First-principles data

Within r²SCAN, Hf at the Sc position (8-fold site) in Sc5Ge3 [P6_3/mcm] (substitution level 1/20) is found to have a unit-cell parameter a of 7.935 angstrom, a unit cell dimension c of 5.887 angstrom, an avg. dopant–NN distance (8 neighbors) of 2.866 angstrom and an atomic volume change ΔΩ/Ω0 of -0.261 %. A (11-20)-oriented surface of ScSb [P6_3/mmc] (4.1 Å slab) was studied in r²SCAN, where its E_vac − E_CBM equals 4.95 eV. The (110) surface of Co2Pt2Ni7 [C2/m] (9.7 Å film) was studied in r²SCAN, where its avg. NN distance rNN equals 2.423 angstrom, its geometric slab thickness excluding atomic radii equals 9.251 angstrom and its min. internuclear distance equals 2.338 angstrom. Within r²SCAN, Cu4AgPtNi2 [Pmm2] is found to have a bulk modulus B of 178 GPa. Within LDA, Y at the La position in T′-CuLa2O4 (substitution level 1/10) is found to have an electronic DOS in a window of about ±0.4 eV centered on the Fermi energy of 0.302 states/eV per atom. Within PBEsol, Rh2YCa [P4/mmm] is found to have an enthalpy of formation of -0.55 eV per atom. A (010)-oriented surface of ErNa3Cl6 [P2_1/c] (3.6 Å slab) was studied in HISS, where its E_vac − E_VBM equals 7.99 eV. Within HSE06, a (110)-oriented surface of Ir5MoTi4 [P4/mmm] (6.1 Å slab) is found to have an electronic DOS in a window of about ±0.2 eV centered on the Fermi energy of 0.593 states/eV per atom. A neutral Al-on-Ti antisite in Ti3Ir2NiAl3 [P-62m] (27-atom cell, from the pure elements) was studied in r2SCAN+rVV10, where its defect formation energy equals 0.59 eV. A (10-10)-oriented surface of Cd3S2Te [P6_3mc] (11.1 Å slab) was studied in r2SCAN+rVV10, where its surface energy γ equals 0.37 J/m². Within r²SCAN, Ga substituting for Si in WCoGe2Si2 [P4/mmm] (12.5% Ga) is found to have an electronic DOS in a window of about ±0.4 eV centered on the Fermi energy of 0.265 states/eV per atom. A (110) film of Cd2ZnSe3 (about 8 Å thick ({21-30} on the underlying hexagonal axes), with Te for the outermost Se) was studied in HSE06, where its calculated Eg (direct) equals 2.606 eV. A (100)-oriented surface of Ruddlesden–Popper TiLaNaO4 (9.4 Å slab) was studied in PBEsol, where its surface energy γ equals 0.91 J/m². Within PBEsol, C at the N position (site 1 of 2) in Ti8N3O [C2/m] (substitution level 1/9) is found to have a ΔE_sub of 2.19 eV. Within rev-vdW-DF2, a freestanding sheet of orthorhombic Sb2Se3 [Pnma] (2-layer) is found to have an E_vac − E_CBM of 4.50 eV. Experiment gives Sb2Se3 (Pnma) an electron affinity of 4.15 eV. Within GAM, Bi at the Ca position in orthorhombic perovskite VCaO3 (substitution level 1/8) is found to have an electronic DOS in a window of about ±0.4 eV centered on the Fermi energy of 0.441 states/eV per atom, a DOS spin polarization near EF of 92.75 % and a highest spin moment of any atom of 1.195 Bohr magnetons.